| Compound | Space group | Case | Theory | Remark | Result |
|---|---|---|---|---|---|
| gaseous Cu(dmap) | - | name: (1-dimethylamino-2-propoxo)copper | G0W0@ωB97X-D3(BJ)//ωB97X-D3(BJ) | not checked against measurements | binding energy of occupied level 1 (counted from the highest, with levels of like energy grouped) 7.3 eV; binding energy of occupied level 2 (counted from the highest, with levels of like energy grouped) 7.7 eV; binding energy of occupied level 3 (counted from the highest, with levels of like energy grouped) 8.7 eV; binding energy of occupied level 4 (counted from the highest, with levels of like energy grouped) 8.9 eV; binding energy of occupied level 5 (counted from the highest, with levels of like energy grouped) 9.2 eV; binding energy of occupied level 6 (counted from the highest, with levels of like energy grouped) 9.6 eV |
| monoclinic ZrO2 | P21/c | interstitial N, net spin 0 μB at charge +3 and 1 μB at charge +2 | r2SCAN | the host also self-traps holes; such energies were too low in their lab check | vertical photoionization energy (hole release from charge +3) 1.65 eV |
| Ta-doped Σ5 (001) twist grain boundary in fcc Cu | - | one impurity atom per 0.64 nm² | r2SCAN | only its sign was checked against measurements | Rice-Wang change in the work of separation per solute atom (negative if embrittling) (solute at its most stable site on either fracture surface) 0.32 eV; change in the work of separation per area (solute at its most stable site on either fracture surface) 0.08 J/m² |
| In-Ga-Zn oxide (amorphous, 1:3:6 metal atomic ratio) | - | O vacancy with one H 4.0 Å away (charge 0; as H on metal; the missing O was bonded to 1 Ga and 3 Zn; the metals nearest to the vacant site are Zn at 1.6 Å, Zn at 1.7 Å, Zn at 1.8 Å, Zn at 3.5 Å and Zn at 3.5 Å) | LAK on r2SCAN geometries | not checked against measurements; a learned potential made the glass; this form is never the stable one in HSE06 | standard deviation of the whole ESR pattern from In, Ga and H hyperfine splittings 4.5 mT; standard deviation of the whole ESR pattern from In, Ga and H hyperfine splittings (without the nucleus that adds most) 2.4 mT; participation ratio of the spin (as a share of a cell of about 150 atoms) 0.046 |